formula, space group, system, method, result, experiment
NbWSSe3, Pmm2, "V substituting for Nb (next to 4 S and 2 Se), 1 in 4", r2SCAN+rVV10, unit cell dimension a 3.334 Å; b-axis lattice constant 12.79 Å; c-axis length 5.778 Å; mean dopant–neighbour distance over the 6 closest atoms 2.435 Å; ΔV_atom/V_atom -1.261 %, -
4H-copper, -, "(0001) surface plane, 10.5-Å-thick slab", GGA-PBE, surface formation energy 1.30 J m⁻², Cu (Fm-3m): mean surface energy = 1.725 J/m²
3R-molybdenum disulphide, #160, "nanosheet, 1L", LDA, conduction band minimum below the vacuum level 4.21 eV, MoS2 (P63/mmc): electron affinity = 4 eV
HfZrSnSeS₅, -, nanosheet, optB88-vdW, calculated band gap 0.76 eV, -